Ag1 F7 Sb1 (Pnma)
functional: r²SCAN
magnetization M: 0.00 μ_B/atom